DFT results

RbIn8 in I4/mmm, No. 139
functional: r²SCAN+rVV10, from the Fermi surface
mean intraband plasma frequency: 5.05 eV

LiSc3O4 in I4/mmm, No. 139
functional: r²SCAN, from the Fermi surface
mean intraband plasma frequency: 5.10 eV

LiPtH2 in R-3m
functional: r²SCAN, from the Fermi surface
mean intraband plasma frequency: 5.59 eV

Sr7Tl6I2 in I4/mmm
functional: r²SCAN+rVV10, from the Fermi surface
mean intraband plasma frequency: 4.05 eV

Mg3In in R-3m
functional: r²SCAN, from the Fermi surface
mean intraband plasma frequency: 5.96 eV

CsAu2Zn2 in I4/mmm
functional: r²SCAN+rVV10, from the Fermi surface
mean intraband plasma frequency: 4.82 eV

InNb2CS2 in P-3m1, No. 164
functional: r²SCAN+rVV10, from the Fermi surface
mean intraband plasma frequency: 4.90 eV

Li2MgGa in F-43m
functional: r²SCAN, from the Fermi surface
mean intraband plasma frequency: 6.49 eV